We ran r2SCAN+rVV10 on the reaction O-H* + Hf(NEtMe)4 → O-Hf(NEtMe)3* + HNEtMe (first ligand exchange) on α-cristobalite SiO2(101) with single silanols (one OH per surface Si) at 4.9 per nm² (lateral cell area of 1.63 nm²) (remark: this method missed its lab check on barriers; a barrierless path may exist; a lower path may exist) and found that its activation barrier from the adsorbed state is 0.01 eV and its transition-state energy relative to the separated reactants is -1.24 eV.

When the etch step (*Si)SiF3 → *SiF + SiF2(g) (SiF2 leaving; once the site has reacted with 2 HF) on Si(111) with one H bonded to every outermost Si atom (A = 1.15 nm² per surface cell) is calculated with rev-vdW-DF2//r2SCAN+rVV10 (remark: r2SCAN+rVV10 missed its lab check on barriers), the reaction barrier is 2.10 eV and the reverse barrier from the adsorbed products is 0.70 eV.

We ran HSE06-D3(BJ)//r2SCAN+rVV10 on the reaction N-H* + MoO2(acac)2 → N-MoO2(acac)* + Hacac (MoO2(acac)2 = bis(acetylacetonato)dioxomolybdenum) at a full inhibitor layer of acetylacetone (enol) (bound by Hacac + NH2* → C5H7O2* + NH3; 3.4 per nm²), less one molecule per cell, on amorphous Si3N4 film surface with NH2 and NH site densities of 4.3 and 4.3 nm⁻², respectively (slab cell with a surface area of 1.16 nm²) (remark: not checked against measurements; crowded by its periodic images; its edge-sharing tetrahedra may be unusually reactive; one patch of a glass that a learned potential made; the slab has a lower form) and found that its E_a from the adsorbed state is 2.29 eV.

When the reaction SiH2* → Si* + H2(g) (elimination from an adsorbed fragment; the group's H leaves with one of its own H atoms) bridging neighbouring atoms of two dimers in one row (Ge and Ge) on Ge-monolayer-covered Si(001)-(2×1), H-terminated except at the reaction site (lateral cell area of 2.36 nm²) is calculated with r2SCAN+rVV10 (remark: not checked against measurements), the energy barrier is 1.99 eV and the reverse barrier from the adsorbed products is 0.78 eV.